First-principles data

crystal & functional & remark & forward activation barrier from the adsorbed reactant [eV] \\
\hline
surface reaction cyclo[C(CHC)CHCCHCHCH](ads) → cyclo[C(CHC)CCCHCHCH](ads) + H(ads) on Ru(0001) & optB88-vdW//rev-vdW-DF2 & the same calculation in rev-vdW-DF2 missed its lab check & 0.78 \\
loss of one H atom from adsorbed HCOO to the Mo(321) surface, leaving CO2* and H* & rev-vdW-DF2 & this method missed its lab check & 0.77 \\